ωB97M-V/SMD//B3LYP-D4 predicts that the Si(SiH$_3$)(OH)$_2$-H + H$_2$O$_2$ + HF reaction in water oxidizing the Si-H bond (silicon cluster model) (+3 explicit H2O, [preassociated etchant] = 1 M, stepwise oxidation) (remark: this method missed its lab check; probably too high, as this functional overestimates saddles with a long O-O bond) has an electronic energy of the second transition state relative to the separated reactants (H-O forms, Si-H breaks, O-O breaks and 2 H transfers) of 63.4 kJ/mol.

ωB97M-V/SMD//B3LYP-D4 gives the aqueous-phase oxidation of the Si-H bond of an edge SiH-H unit of a Si₁₀ cage cut from crystalline silicon and terminated with H, as on Si(100), by NH$_3$-containing H$_2$O$_2$ (+3 explicit H2O, [preassociated etchant] = 1 M, stepwise oxidation) (remark: this method missed its lab check; probably too high, as this functional overestimates saddles with a long O-O bond) a ΔE(TS2) relative to separated reactants, H-O formation with Si-H and O-O cleavage and H transfer of 47.7 kJ mol⁻¹.